Computed values

formula & symmetry & case & functional & remark & result \\
\hline
RuInI$_6$ & C2 & - & N12-SX & - & net moment 0.1 μB per atom \\
Sr$_2$PtH$_4$ & I4/mmm & neutral vacant Pt site, supercell size: 35 atoms, reference: pure elements & DFT (PBEsol) & - & defect formation energy 2.0 eV \\
NbTe$_5$ & Cmcm & neutral Te-on-Nb antisite defect, in the niobium-rich limit, using a cell of 36 atoms & r²SCAN+D3(BJ) & - & defect formation energy 3.5 eV \\
Fe$_2$MoMn & Immm & - & GAM & doubtful & net moment 1.5 μB per atom \\